rev-vdW-DF2 run on reaction H2* + Cl* → HCl* + H* on Si-terminated NiSi2(111) precovered with 9.5 Cl per nm², slab cell with a surface area of 1.15 nm² (remark: the barrier may be too high, as the path starts above the reactants' lowest state; the surface itself rearranges; the layer rearranges into a higher form than its reference, and a lower one may exist; DFT didn't follow the whole path) finished: transition-state H–H bond length for the bond being broken = 1.08 Å, H–Cl distance in the transition state, forming bond = 1.55 Å, ν_imag of the transition state (magnitude, slab frozen) = 567 cm^-1, net adsorbate charge at the transition state from Bader analysis = -0.41 e, ZPE(TS) − ZPE(reactant state) = -0.02 eV
HSE06 on r2SCAN geometries run on amorphous 1:3:2 indium-gallium-zinc oxide, O atom (bonded to 1 In and 2 Ga; 3.93 Å from the defect) at an O vacancy (charge 0; the missing O was bonded to 1 In, 2 Ga and 1 Zn; nearest metals In at 1.6 Å, Ga at 2.0 Å, Zn at 2.1 Å, Ga at 2.2 Å and Zn at 3.6 Å) (remark: such values missed their lab check; a learned potential made the glass) finished: electric quadrupole coupling constant C_Q of the O-17 nucleus = 5.61 MHz
r2SCAN on HSE06 geometries run on α-quartz SiO₂, C at the O position next to a Cu interstitial defect, charge +2, spin 1/2, about C1 symmetry, nucleus: Si with 3 O at 1.57 to 1.68 Å and 1 C at 1.84 Å, 1.84 Å from the atom with the most spin (remark: may be spin-contaminated; the isotropic part lacks core polarization) finished: A_iso(²⁹Si) = 32.5 MHz, ²⁹Si anisotropic hyperfine parameter b (with A∥ = a + 2b) = -1.58 MHz
harmonic transition-state theory on optB88-vdW//rev-vdW-DF2 run on the reaction BH3* → BH2* + H* on Mo(321) precovered with 10.8 F per nm², 1.11 nm² cell (remark: the same calculation in rev-vdW-DF2 missed its lab check on clean surfaces' barriers; any barrier to entering the layer is left out) finished: log10(sr) at 300 °C, with sr the reactive sticking coefficient without blocking by the layer = 0.0
DFT-HSE06 run on C on Ga's site with added H near the interface of Al2O3 on GaN(0001), distance from interface 1 1.3 Å, within GaN, (0001) Ga-face in contact with Al₂O₃ (remark: one site in one model; the passivant doesn't stay bonded at the defect; this method missed its lab check) finished: isotropic hyperfine constant a_iso for C-13 on the atom carrying the most spin, charge state +1 = 218.3 MHz
DFT-PBEsol run on iridium(111) carrying a quarter monolayer of oxygen in fcc hollows, (2×2), band of the C-C stretch of CH3 bonded to C (mixed with the rock of CH3 bonded to C; bend of CH bonded to two C and Ru; one mode per cell) at the reacting site after the step Ru(EtCp)2 → C14H17Ru* + H* (Ru(EtCp)2 dissociates at a C-H bond of an ethyl's CH3), 1.0 nm² per periodic cell (remark: the product may have lower forms) finished: mean bond length ⟨r⟩ of the stretching bonds = 1.519 Å
DD-PBE0 on HSE06 geometries run on α-Al₂O₃ (R-3c), La at the Al position next to interstitial O, charge +2, spin 1, about C1 symmetry, nucleus: La with 11 O at 2.11 to 3.06 Å, part of the defect, 4.18 Å from the atom with the most spin finished: Voronoi atomic spin population ρ = 0.018 electrons
DD-RSH-CAM run on MgZnSe2 (P-4m2), interstitial Cl, an ordered alloy (remark: the guest may have taken a host atom's site) finished: shortest Cl–Mg bond length, q = +2 = 2.41 Å, shortest Cl–Mg bond length, q = +1 = 2.46 Å
PBEsol on HSE06 geometries run on quartz-type GeO₂, F at the O position next to Y at the Ge position, charge +1, spin 1/2, about C1 symmetry, nucleus: Ge with 4 O at 1.73 to 1.74 Å, 3.6 Å from the atom with the most spin finished: nuclear quadrupole coupling constant CQ of ⁷³Ge = -9.64 MHz, Voronoi atomic spin population ρ = 0.000 electrons
DFT-HSE06 run on hexagonal BN, C at the N position next to Si at the B position, lattice parameters fixed at measured values, defect charge +1, total spin 1/2, approximate point group Cs finished: spin population summed over all B atoms = 0.07 electrons, spin population summed over all C atoms = 0.66 electrons, spin population summed over all N atoms = 0.24 electrons, spin population summed over all Si atoms = 0.03 electrons
RPBE//rev-vdW-DF2 run on the reaction Ru(acac)3* → Ru(CH3C(O)CHC(CH2)O)(acac)2* + H* on Ru(10-15) precovered with 5.9 Si per nm², 1.69 nm² cell, acac: acetylacetonate (remark: it binds differently on the clean surface) finished: ΔEa,app (covered − clean), with gas-phase reference states = 2.57 eV
DFT-r2SCAN run on TiSi₂ (Cmcm), N bound to the Ti vacancy, nitrogen with 3 Si and 1 Ti in its coordination shell (remark: rough, from a coarse k-mesh) finished: relaxation volume = 1.3 Å3
DFT-r2SCAN run on SiO₂/Si(001) (model 2), Si dangling bond (backed by three Si, a centre of the Pb family) with added F near the interface, z = 1.1 Å into Si, with z = 0 at interface 1 (remark: one site in one model; the site was built around H, so may be tight; a lower structure may be missing; not checked against measurements) finished: F binding energy for a Fermi level at the top of the Si valence band, measured from interstitial F lying 7.2 Å into the Si (positive means bound) = 2.53 eV, Eb (relative to F_i at 7.2 Å depth in Si, EF = EV + Eg/2 of Si, positive if bound) = 2.91 eV, energy gained on trapping F from an interstitial site 7.2 Å deep in the Si with EF at the bottom of the Si conduction band = 2.77 eV
DFT-r2SCAN run on wurtzite GaN (P63mc), Si on Ga's site next to Zn on Ga's site, charge 0, C1 symmetry, local vibrational mode: the 4th highest of 8, mainly a stretch of N-Si (remark: may lie within the host's longitudinal optical band) finished: fraction of the mode's kinetic energy on one N atom 1.79 Å from the defect Si atom = 0.50, kinetic energy distribution (KED) fraction for the Si atom in the defect = 0.17
PBEsol on r2SCAN geometries run on monoclinic ZrO₂(010) sandwiched between TiN(001) electrodes, O vacancy (2.0 Å into the monoclinic ZrO2(010) from the electrode's outer plane; nearest its centre are Zr at 1.9 Å, Zr at 2.0 Å and Ti at 2.1 Å) in a stack (remark: atoms' shifts narrowly missed their lab check; one small model of the interface; the stack has a lower, rebuilt form; the stack's own moments are left out) finished: change in initial-state Zr 3d binding energy caused by the defect at one atom 1.9 Å from its centre = 0.08 eV, change in initial-state Zr 3d binding energy caused by the defect at one atom 2.0 Å from its centre = 0.00 eV, change in initial-state Ti 2p binding energy caused by the defect at one atom 2.1 Å from its centre = -0.43 eV, change in initial-state O 1s binding energy caused by the defect at one atom 2.7 Å from its centre = 0.20 eV, change in initial-state N 1s binding energy caused by the defect at one atom 2.8 Å from its centre = 0.02 eV, change in initial-state O 1s binding energy caused by the defect at one atom 2.8 Å from its centre = 0.14 eV
PBEsol on HSE06 geometries run on monoclinic ZrO₂ (P2₁/c), Mn at the Zr position, charge 0, spin 3/2, about C1 symmetry, nucleus: Zr with 7 O at 2.06 to 2.28 Å, 3.3 Å from the atom with the most spin (remark: not checked against measurements) finished: ⁹¹Zr nuclear quadrupole coupling constant (NQCC) = -30.2 MHz
HSE06 (relaxed in HSE06) run on H_i defect in amorphous In-Ga oxide, cation ratio In:Ga = 1:2 (remark: a learned potential made the glass; the activation energy is too high, to judge by measurements) finished: sample-to-sample σ of the long-range Em referenced to the deepest site, q = +1 = 0.17 eV
DFT-r2SCAN run on amorphous In-Zn oxide (In:Zn = 2:1), In atom (bonded to 6 O at 2.05 to 2.50 Å), defect-free, quenched sample 5 (remark: such values missed their lab check, which had only other elements; a learned potential made the glass) finished: ¹¹⁵In quadrupolar coupling constant C_Q = 223 MHz, ηQ = 0.86
rev-vdW-DF2//r2SCAN+rVV10 run on otherwise clean 2×1 surface of fully strained Si₀.₅Ge₀.₅(001) on Si, in-plane strain −2.0%, reaction BCl* → B* + Cl* (decomposition of an adsorbed fragment; the group's Cl moves to a surface Ge atom that is bonded to its site) bridging neighbouring atoms of two dimers in one row (Si and Si), in-plane supercell area 2.36 nm² (remark: not checked against measurements; a state with two lone dangling bonds may have a lower, spin-polarized form; one random arrangement of the alloy; the reference surface relaxed to a lower form) finished: energy of reaction = 0.48 eV
RPBE + harmonic transition-state theory on rescaled r2SCAN geometries and vibrations run on VSi₂ (P6₂22), P hopping between interstitial positions, migration through the Si site with P kicking out its occupant, direction of minimum diffusivity, (001) in-plane (remark: not checked against measurements; one saddle of the network is mostly a move of host atoms, with an assumed prefactor; a lower path may have been missed; most of the impurity would be trapped at vacancies, so a measured diffusivity would be lower) finished: log₁₀[D(100 °C)/(m² s⁻¹)] = -22.8, log₁₀[D(400 °C)/(m² s⁻¹)] = -15.4, log₁₀[D(800 °C)/(m² s⁻¹)] = -12.0, effective activation energy of diffusivity, −kB d(ln D)/d(1/T), at 400 °C = 1.23 eV, log10 of the diffusion pre-exponential factor D0 (m²/s) at 400 °C = -6.2
DFT-HSE06 run on wurtzite AlN (P6₃mc), Si at the Al position next to Ti at the Al position, lowest-energy structure taken separately for each charge (remark: not checked against measurements) finished: lowest eigenvalue of the elastic dipole tensor in charge state 0 (positive for lattice expansion) = -0.1 eV, middle principal value of the elastic dipole tensor Pij at q = 0 (positive = expands the crystal) = 5.5 eV, largest principal value of the elastic dipole tensor in charge state 0 (positive for lattice expansion) = 8.6 eV
DFT-r2SCAN run on In-Ga-O in the amorphous phase (In:Ga at. ratio 1:5), O atom (bonded to 3 Ga at 1.83 to 2.04 Å) (the higher in coupling of 2 such), undefected host, quenched structure no. 3 (remark: such values missed their lab check; a learned potential made the glass) finished: electric quadrupole coupling constant C_Q of the O-17 nucleus = 6.02 MHz, ηQ = 0.36
ωB97M-V/SMD//B3LYP-D4 run on the third intermediate in the aqueous cleavage of the Ti-N bond of TiF3-NHTi(OH)3 (a cluster model of the oxidised surface of a nitride of Ti) by H2O2 (keeping its O-O bond), 3 further explicit waters, etchant at 1 mol/L, a path on which the metal first binds the new group; at this point: with the bond whole and a new group other than water on the metal finished: Wiberg bond index of the Ti–N bond to the leaving group = 0.42, intrinsic atomic orbital partial charge on the central titanium atom = 1.58 e, IAO partial charge of the leaving nitrogen atom = -0.92 e
DFT-PBEsol run on amorphous InGaZnO4 with 6.9 OH per nm², band of the C-C stretch of CH3 bonded to C (mixed with the rock of CH3 bonded to C; skeletal bend at C bonded to three C and N; the highest in wavenumber of 4 such; 2 modes per cell) at the reacting site before the step O-SiH2(NHtBu)* + H2O → O-SiH2(OH)* + tBuNH2 (earlier: SiH2(NHtBu)2 binds at O-H and loses NHtBu as tBuNH2), 1.2 nm² cell (remark: not checked against measurements; one small patch, and a learned potential made the glass; rough, from few k-points) finished: sum of the two in-plane components of the infrared intensity per cell = 95 km/mol
DFT-HSE06 run on As vacancy near the interface of pseudomorphic In₀.₅Ga₀.₅As on InP(001), in the In₀.₅Ga₀.₅As, 6.6 Å away from interface 1, site bonded to 2 gallium and 2 indium atoms (remark: one site in one model; one charge is only metastable; this method missed its lab check; includes rebonding) finished: mass-weighted atomic displacement on charge capture or emission, ΔQ (+3/+1) = 18.2 amu^½ Å
DFT-HSE06 run on H interstitial adjacent to the As-terminated GaAs(001)/Al₂O₃ interface, depth 1.0 Å in GaAs from interface 2, bottom GaAs(001) face (As-terminated) in contact with Al₂O₃, As coordination 1 at charge +1 and 1 at charge -1 (remark: one site in one model; a metastable level; this method missed its lab check) finished: thermodynamic charge transition level ε(0/-1) referenced to the GaAs valence band maximum = 0.55 eV, E_CBM(GaAs) − ε(0/-1) = 0.70 eV, 0/-1 CTL referenced to the VBM of amorphous Al₂O₃ = 4.19 eV, Ec − E(0/-1), amorphous Al₂O₃ = 1.25 eV
optB88-vdW//rev-vdW-DF2 run on reaction Zr(C₂H₅)I₃* → Zr(C₂H₄)I₃* + H* on Al-terminated D023-ZrAl₃(110) (remark: this method puts whole depositions too far uphill) finished: energy of reaction with all species adsorbed separately = -0.03 eV
HSE06 on r2SCAN geometries run on amorphous In-Ga-Zn oxide (In:Ga:Zn = 5:1:6), O atom (bonded to 1 In, 1 Ga and 2 Zn; 3.44 Å from the defect) at interstitial H (charge +1; as a hydroxyl; nearest metals In at 2.6 Å, Zn at 2.7 Å, In at 2.8 Å, In at 2.8 Å and Ga at 2.9 Å) (remark: such values missed their lab check; a learned potential made the glass) finished: electric quadrupole coupling constant C_Q of the O-17 nucleus = -1.77 MHz
transition-state theory on rev-vdW-DF2//r2SCAN+rVV10 run on hydroxylated bixbyite Y₂O₃(111) surface with a bridging OH density of 3.1 nm⁻², reaction O-H* + InMe3 → O-InMe2* + CH4 (first ligand exchange), in-plane supercell area 1.94 nm² (remark: r2SCAN+rVV10 missed its lab check on barriers) finished: log10(k/s⁻¹) from the adsorbed state at 100 °C = -0.5, log10(k/s⁻¹) from the adsorbed state at 200 °C = 2.4, log10(k/s⁻¹) from the adsorbed state at 300 °C = 4.2, log10(k/s⁻¹) from the adsorbed state at 400 °C = 5.5
DFT-r2SCAN run on amorphous 2:1:3 indium-gallium-zinc oxide, O atom (bonded to 4 In; 2.66 Å from the defect) at an O vacancy holding one H (charge -1; as H on metal; the missing O was bonded to 1 In, 1 Ga and 1 Zn; nearest metals Zn at 1.7 Å, Ga at 1.7 Å, In at 2.3 Å, In at 2.8 Å and Zn at 3.2 Å) (remark: such values missed their lab check; a learned potential made the glass; it may ionize in a larger cell; metals trap two of the electrons, and in HSE06 such forms are almost never as stable as charge +1) finished: electric quadrupole coupling constant C_Q of the O-17 nucleus = -2.52 MHz, ηQ = 0.70
rev-vdW-DF2 run on bare Ga₂O₃(010) in its β phase, ordered monolayer of the sulfonic acid C4H10O3S (R-SO3H → RSO3* + H*, R = butyl, H* on a surface anion) (remark: not checked against measurements; the uncoated surface has a lower, rebuilt form; a small difference, which magnifies errors) finished: energy change per molecule added on taking the packing density from 1.46 to 2.91 per nm² (negative if energy is released) = -2.7 eV, energy change per molecule added on taking the packing density from 2.91 to 4.37 per nm² (negative if energy is released) = -2.4 eV
RPBE//rev-vdW-DF2 run on CH₃Cl* dissociation to CH₃* + Cl* on the RuAl(110) surface exposing both Al and Ru finished: activation energy (Ea) relative to the adsorbed reactant state = 0.79 eV, TS energy vs. gas-phase reactant = 0.69 eV